DFT results

At the ωB97X-D3(BJ) level, the gas-phase ligand exchange VCl4 + SiH3N(CH3)2 → V(N(CH3)2)Cl3 + SiH3Cl shows a V-N bond length in the first product (bond formed by the reaction) of 1.77 angstrom, a Mayer bond order of the new V-N bond in the first product of 1.28, a V Hirshfeld charge (first product) of 0.35 e, a Si-Cl distance (new bond, second product) of 2.05 angstrom, a BO_Mayer(Si–Cl) of the new bond in product 2 of 1.13 and a charge on the silicon centre in the second product by Hirshfeld partitioning of 0.34 e.